Calculated properties

Q: What does r²SCAN give for V_{O}–Mg_{Hf} in HfZrO4 (hafnium zirconium oxide) (space group No. 7) (at an O site coordinated by 2 Hf and 1 Zr (mean distance 2.11 Å), magnetic moment 1 μB in charge state +1 and 0 μB in charge state 0) (remark: one charge is never the lowest (negative U); the host also self-traps holes; from an extrapolated curve; such barriers missed their lab check, and real ones can be far lower)?
A: The classical barrier to hole trapping by the defect in charge state 0, from configuration-coordinate curves is 0.20 eV and the Marcus activation energy for hole capture by the defect in charge state 0 is 0.23 eV.

Task: estimate the HSE result for Ga_{Si}–Au_{Si} in c-Si (μ_tot(q = +1) = 1 μB, μ_tot(q = 0) = 2 μB) (remark: the spin is unsure; from an extrapolated curve; such barriers missed their lab check, and real ones can be far lower).
Answer: classical thermal barrier for electron capture from the 1D configuration-coordinate model, starting charge state +1 2.42 eV and classical barrier to hole trapping by the defect in charge state 0, from configuration-coordinate curves 0.07 eV

Q: What does DD-r²SCAN give for H_{i}–Mg_{Si} in 4H-SiC (at the k site of Si, total magnetic moment 1 μ_B for q = 0 and 0 μ_B for q = -1) (remark: from an extrapolated curve; such barriers missed their lab check, and real ones can be far lower)?
A: The classical barrier to hole trapping by the defect in charge state -1, from configuration-coordinate curves is 0.28 eV.

Task: estimate the HISS result for Sr_{Hf} in ferroelectric orthorhombic HfO2 (μ_tot(q = +2) = 2 μB, μ_tot(q = +1) = 1 μB, q = +1 in a metastable atomic configuration) (remark: the same atoms are lower as another defect; such barriers missed their lab check, and real ones can be far lower).
Answer: classical barrier to hole trapping by the defect in charge state +1, from configuration-coordinate curves 0.02 eV and Marcus activation energy for hole capture by the defect in charge state +1 0.02 eV